Computed values

A neutral oxygen monovacancy (next to 1 Fe and 1 Ta) in barium iron tantalate (P4/mmm) (30-atom cell, μ$_{i}$ = μ$_{i}$(pure element)) was studied in DFT-PBEsol (remark: not the ground state), where its formation energy equals 4.25 eV. Within DFT (r2SCAN), Se substituting for S (site 2 of 3) in wurtzite-stannite Cu2ZnGeS4 (Pmn21) (1 in 16) is found to have a substitution energy of 0.40 eV. Within HSE12s, hafnium incorporated on the zirconium sublattice in a sheet of I$_{2}$Se$_{2}$Zr (with 16.7% hafnium) is found to have an electron affinity of 4.27 eV. Within mBEEF, hafnium incorporated on the yttrium sublattice (next to 2 Pt, 1 S and 3 Se) in PtSSe$_{2}$Y$_{4}$ (P2/m) (1 out of 16) is found to have a density of states within about 0.4 eV of the Fermi level of 0.520 states/eV per atom. The (001) surface of HfCoGe (Pnma) (10.7 Å film) was studied in HISS (remark: doubtful: it includes the strain energy of another functional's geometry), where its surface energy equals 2.90 J/m². Within DFT (r2SCAN), the (10$\bar{1}$0) face of NScSnTi (P6$_{3}$mc) (13.7 Å thick film) is found to have a mean distance to the nearest neighbour of 2.292 Å, a distance between the film's outermost nuclei of 13.37 Å and a shortest distance between two atoms of 2.001 Å. Within HISS, AsK (P2$_{1}$2$_{1}$2$_{1}$) is found to have a calculated band gap of 1.54 eV. Within DFT (r2SCAN), the (10$\bar{1}$0) face of Al$_{6}$La$_{2}$Zn$_{3}$ (P$\bar{6}$2m) (13.4 Å thick film) is found to have a density of states within about 0.2 eV of the Fermi level of 0.483 states/eV per atom.